1. Pd_Ir substitutional defect in the outermost plane of the stepped Ir(211) facet: rev-vdW-DF2 (remark: this method missed its lab check on pure metals) formation energy of substitutional Pd on the Ir site (referenced to the elemental solids) -0.64 eV, energy change on moving the impurity to this site from an equivalent site 4.6 Å below the surface -1.07 eV
2. (10-10) face of ruthenium with one palladium atom incorporated substitutionally in its first atomic layer: r2SCAN+rVV10 on rescaled rev-vdW-DF2 geometries (remark: the same calculation in rev-vdW-DF2 missed its lab check on pure metals) formation energy of substitutional Pd on the Ru site (referenced to the elemental solids) -0.41 eV, energy change on moving the impurity to this site from an equivalent site 4.6 Å below the surface -0.90 eV
3. one arsenic atom replacing a host atom 5.2 Å beneath the (100) face of ferromagnetic nickel: RPBE on rescaled rev-vdW-DF2 geometries (remark: the same calculation in rev-vdW-DF2 missed its lab check on pure metals) substitution energy of As for Ni (As referenced to gas-phase AsH3 minus 3/2 H2, Ni to ferromagnetic bulk Ni) -0.80 eV
4. H in place of one Al atom 1.1 Å below the Al-terminated Al3Ti(110) surface, H sits at the side of the vacancy, whose formation is included: BEEF-vdW on rescaled rev-vdW-DF2 geometries (remark: the same calculation in rev-vdW-DF2 missed its lab check on pure metals) H-for-Al substitution energy vs. ½ H2(g) and bulk Al 1.88 eV, energy change on moving the impurity to this site from an equivalent site 4.0 Å below the surface -0.31 eV
5. Re on Cu's site in amorphous Cu50Zr50, mean over sites: PBEsol on r2SCAN geometries (remark: not checked against measurements; a learned potential made the glass) formation energy of the substitutional atom, bulk Re and Cu references 0.35 eV
6. Nb_Si in ScSi(010) (Sc-terminated, site depth 0.4 Å), c shortest, b longest axis (c < a < b): r2SCAN+rVV10 on rescaled rev-vdW-DF2 geometries (remark: the same calculation in rev-vdW-DF2 missed its lab check on pure metals) formation energy of substitutional Nb on the Si site (referenced to the elemental solids) 3.49 eV, energy change on moving the impurity to this site from an equivalent site 5.4 Å below the surface -0.40 eV
7. Y on Ru's site in amorphous Ru50Ti50, mean over sites: PBEsol on r2SCAN geometries (remark: not checked against measurements; a learned potential made the glass) formation energy of the substitutional atom, bulk Y and Ru references 1.49 eV
8. Si at an Zr site in a-Cu50Zr50, averaged over sites: PBEsol on r2SCAN geometries (remark: not checked against measurements; a learned potential made the glass; only 1 site gave a value) formation energy of the substitutional atom, bulk Si and Zr references -0.42 eV
9. Y at an Ni site in a-Ni55W45, averaged over sites: PBEsol on r2SCAN geometries (remark: not checked against measurements; a learned potential made the glass) formation energy of the substitutional atom, bulk Y and Ni references 1.87 eV
10. Mo/Si-terminated tetragonal MoSi2(110) with one Si atom 2.3 Å below the surface replaced by Ga: rev-vdW-DF2 (remark: this method missed its lab check on pure metals) reaction energy of Ga-for-Si substitution by GaH3 gas, with 3/2 H2(g) and solid Si as by-products -0.77 eV, energy change on moving the impurity to this site from an equivalent site 4.5 Å below the surface 0.10 eV
11. Ta(110) slab with a single Ir-for-Ta substitution at 4.6 Å depth: RPBE on rescaled rev-vdW-DF2 geometries (remark: the same calculation in rev-vdW-DF2 missed its lab check on pure metals) formation energy of substitutional Ir on the Ta site (referenced to the elemental solids) -1.84 eV
12. Mo(100) slab with a single Rh-for-Mo substitution at 1.4 Å depth: BEEF-vdW on rescaled rev-vdW-DF2 geometries (remark: the same calculation in rev-vdW-DF2 missed its lab check on pure metals) formation energy of substitutional Rh on the Mo site (referenced to the elemental solids) 0.48 eV, energy change on moving the impurity to this site from an equivalent site 4.6 Å below the surface 0.12 eV
13. single Pt_N substitutional defect in the first atomic layer of TiN(100), off-site relaxation of Pt: RPBE on rescaled rev-vdW-DF2 geometries (remark: the same calculation in rev-vdW-DF2 missed its lab check on pure metals) energy to substitute Pt for N, with Pt from Pt(s) and N released as gaseous NH3 minus 3/2 H2 0.68 eV, energy change on moving the impurity to this site from an equivalent site 4.3 Å below the surface -4.86 eV
14. one Sc atom replacing one Si atom 5.3 Å under the Si-terminated (021) face of ZrSi2, c shortest, b longest axis (c < a < b): rev-vdW-DF2 (remark: this method missed its lab check on pure metals) formation energy of substitutional Sc on the Si site (referenced to the elemental solids) 1.50 eV
15. Ag in place of one Al atom in the top plane of the Al-terminated NiAl(100) surface: r2SCAN+rVV10 on rescaled rev-vdW-DF2 geometries (remark: the same calculation in rev-vdW-DF2 missed its lab check on pure metals; the clean slab may be magnetic) formation energy of substitutional Ag on the Al site (referenced to the elemental solids) 0.19 eV
16. La at an Ru site in a-Ru37Ta37N26, averaged over sites: RPBE on r2SCAN geometries (remark: not checked against measurements; a learned potential made the glass; only 2 sites gave a value) formation energy of the substitutional atom, bulk La and Ru references 1.75 eV
17. single Rh_Si defect in the first atomic layer of Ni/Si-terminated NiSi(010), unit cell with b < a < c: r2SCAN+rVV10 on rescaled rev-vdW-DF2 geometries (remark: the same calculation in rev-vdW-DF2 missed its lab check on pure metals) formation energy of substitutional Rh on the Si site (referenced to the elemental solids) 1.07 eV, energy change on moving the impurity to this site from an equivalent site 5.0 Å below the surface -0.94 eV
18. P at an Ru site in a-Ru46W28N26, averaged over sites: PBEsol on r2SCAN geometries (remark: not checked against measurements; a learned potential made the glass; only 2 sites gave a value) formation energy of the substitutional atom, bulk P and Ru references -1.14 eV
19. Na at an Ru site in a-Ru50Zr50, averaged over sites: PBEsol on r2SCAN geometries (remark: not checked against measurements; a learned potential made the glass) formation energy of the substitutional atom, bulk Na and Ru references 2.46 eV
20. single Sc_Si defect 2.5 Å beneath the Si-terminated t-WSi2(112) surface: rev-vdW-DF2 (remark: this method missed its lab check on pure metals) formation energy of substitutional Sc on the Si site (referenced to the elemental solids) 0.68 eV, energy change on moving the impurity to this site from an equivalent site 4.4 Å below the surface -0.24 eV
21. W_Si defect 5.0 Å beneath the Si/Ti-terminated (210) surface of TiSi, axes b < c < a: BEEF-vdW on rescaled rev-vdW-DF2 geometries (remark: the same calculation in rev-vdW-DF2 missed its lab check on pure metals) formation energy of substitutional W on the Si site (referenced to the elemental solids) 3.25 eV
22. Sc in place of one Rh atom 0.8 Å below the Si-terminated MnP-type RhSi(011) surface, axes b < a < c, Sc relaxes off the site: r2SCAN+rVV10 on rescaled rev-vdW-DF2 geometries (remark: the same calculation in rev-vdW-DF2 missed its lab check on pure metals) formation energy of substitutional Sc on the Rh site (referenced to the elemental solids) 0.62 eV, energy change on moving the impurity to this site from an equivalent site 3.3 Å below the surface -0.40 eV
23. one Pd atom replacing one Si atom 1.5 Å under the Si-terminated (111) face of CoSi2, off-site relaxation of Pd: RPBE on rescaled rev-vdW-DF2 geometries (remark: the same calculation in rev-vdW-DF2 missed its lab check on pure metals; the thin clean slab is slightly more stable with its upper planes slid) formation energy of substitutional Pd on the Si site (referenced to the elemental solids) 0.29 eV, energy change on moving the impurity to this site from an equivalent site 6.1 Å below the surface -0.48 eV
24. Sc in place of one Pt atom 4.6 Å below the Pt(111) surface: rev-vdW-DF2 (remark: this method missed its lab check on pure metals) formation energy of substitutional Sc on the Pt site (referenced to the elemental solids) -4.28 eV